DFT results

Task: estimate the DFT-r2SCAN result for orthorhombic HfTaC (space group Pnma, #62).
Answer: elongation of the Wulff shape 1.05, flatness of the Wulff construction 1.055, area fraction of the dominant facet family in the Wulff shape 34 %, area-weighted mean surface energy from the Wulff construction 2.66 J/m², formation energy at a particle size of 5 nm -0.367 eV per atom and Wadell sphericity of the Wulff polyhedron 0.95

Q: What does DFT-r2SCAN give for orthorhombic YNiSi (space group Pnma, #62)?
A: The volume per atom is 17.0 Å³ per atom.

Q: What does DFT-r2SCAN give for an orthorhombic CaPdCu(103) slab (space group Imma, #74)?
A: The surface formation energy is 1.10 J/m².

Task: estimate the the study of doping limits (r2SCAN, against HSE06's band edges) result for La2MgSnO6 (space group P21/c).
Answer: n-type Fermi-level pinning position below the conduction band edge 2.25 eV and Fermi-level limit for hole doping, measured upward from the top of the valence band 1.56 eV

Q: What does the RPA on formation and cohesion (on r2SCAN's orbitals) give for ScAl3N4 (space group Cm)?
A: The RPA formation energy is -1.56 eV per atom and the cohesive energy E_coh from ACFDT-RPA is 5.65 eV per atom.

Q: What does DD-r2SCANH with spin-orbit coupling give for orthorhombic PbGaO(BO3) (space group Pnma, #62)?
A: The calculated energy band gap is 5.12 eV.

Task: estimate the HSE06+D3 result for GeSb2S4 (space group R-3m).
Answer: calculated Eg^dir 0.61 eV, calculated SOC-corrected band gap 0.53 eV, ρ 4.82 g/cm3 and formation energy with respect to competing phases 98 meV atom⁻¹

Q: What does r2SCAN+U+rVV10 give for 1T-germanium(II) iodide?
A: The B0 is 18 GPa.

Task: estimate the DFT-r2SCAN result for an orthorhombic Ba2PrGaS5(011) slab (space group Ima2, #46).
Answer: surface formation energy 0.64 J/m²

Q: What does r2SCAN+rVV10 give for the (11-20) surface of Zr2Te3 (space group R-3)?
A: The work function φ is 4.70 eV.

Task: estimate the r2SCAN+rVV10 result for a chalcopyrite-type NaPN2(110) slab.
Answer: surface formation energy 1.73 J/m²

Q: What does DFT-r2SCAN give for a monoclinic Zn16Si16Sb31N(001) slab (space group C2, #5)?
A: The surface formation energy is 0.62 J/m².